DFT results

- Ir2Pd4Ge [P4/mmm]: r²SCAN (remark: the magnetic order is undecided) largest atomic magnetic moment 1.03 Bohr magnetons, magnetization 0.00 T, abs((N_↑ − N_↓)/(N_↑ + N_↓)) at E_F 0.00 %, energy gain of the FM state over the most stable alternative spin configuration -4 meV per magnetic atom
- FeCoN2 [P-4m2, tetragonal]: r²SCAN largest atomic magnetic moment 2.74 Bohr magnetons, magnetization 0.29 T, abs((N_↑ − N_↓)/(N_↑ + N_↓)) at E_F 22 %
- Gd2SiB [Amm2, orthorhombic]: r²SCAN largest atomic magnetic moment 7.27 Bohr magnetons, magnetization 0.00 T, abs((N_↑ − N_↓)/(N_↑ + N_↓)) at E_F 0.00 %, energy gain of the FM state over the most stable alternative spin configuration -13 meV per magnetic atom
- CrCoO3 [R-3, rhombohedral]: r²SCAN largest atomic magnetic moment 2.29 Bohr magnetons, magnetization 0.00 T, energy gain of the FM state over the most stable alternative spin configuration -75 meV per magnetic atom
- SmMoO3 [Pnma]: r2SCAN+U (remark: 4f moments left out) largest atomic magnetic moment 1.68 Bohr magnetons, magnetization 0.00 T, energy gain of the FM state over the most stable alternative spin configuration -67 meV per magnetic atom
- Ta2OF4 [Im-3m, cubic]: r²SCAN largest atomic magnetic moment 0.13 Bohr magnetons, magnetization 0.08 T, abs((N_↑ − N_↓)/(N_↑ + N_↓)) at E_F 62 %
- GaCo6W [Fm-3m, cubic]: r²SCAN largest atomic magnetic moment 1.48 Bohr magnetons, magnetization 0.00 T, abs((N_↑ − N_↓)/(N_↑ + N_↓)) at E_F 0.00 %, energy gain of the FM state over the most stable alternative spin configuration -19 meV per magnetic atom
- Mn2MgLiGeAs [P4mm, tetragonal]: r²SCAN largest atomic magnetic moment 3.68 Bohr magnetons, magnetization 0.00 T, abs((N_↑ − N_↓)/(N_↑ + N_↓)) at E_F 0.00 %, energy gain of the FM state over the most stable alternative spin configuration -301 meV per magnetic atom
- Ti2Co4BeSi [I41/amd]: r²SCAN largest atomic magnetic moment 1.03 Bohr magnetons, magnetization 0.00 T, abs((N_↑ − N_↓)/(N_↑ + N_↓)) at E_F 0.00 %, energy gain of the FM state over the most stable alternative spin configuration -17 meV per magnetic atom
- NbHf2CoS6 [R-3, rhombohedral]: r²SCAN largest atomic magnetic moment 1.80 Bohr magnetons, magnetization 0.00 T, abs((N_↑ − N_↓)/(N_↑ + N_↓)) at E_F 0.00 %
- Mn3Al3Si2N8 [P3m1]: r²SCAN largest atomic magnetic moment 3.60 Bohr magnetons, magnetization 0.00 T, energy gain of the FM state over the most stable alternative spin configuration -231 meV per magnetic atom
- FeCa6N5 [Pnma, orthorhombic]: r²SCAN largest atomic magnetic moment 2.16 Bohr magnetons, magnetization 0.00 T, energy gain of the FM state over the most stable alternative spin configuration -3 meV per magnetic atom